Ru3Co3Ge2Si in P-62m / optPBE-vdW / atomic volume 13.1 Å³ per atom
ordered Mg0.2Hg0.8S0.2Te0.8 in I-4m2 / DFT (PBEsol) / atomic volume 32.3 Å³ per atom